Computed values

formula & space group & case & method & result \\
\hline
intermetallic Zr$_3$Ti$_2$Ir$_3$ & P6$_3$/mcm, #193 & 193Ir Mössbauer parameters & DFT-r2SCAN & quadrupole splitting (Ir) 0.78 mm/s; field gradient Vzz (Ir) 5.00 ×10²¹ V/m²; field gradient's asymmetry (Ir) 0.24 \\
intermetallic MgCrNi$_6$ & P4/mmm, #123 & - & r2SCAN + SOC & orbital moments (spins along c, Cr) 0.003 μB; orbital moments (spins along a, Cr) -0.002 μB \\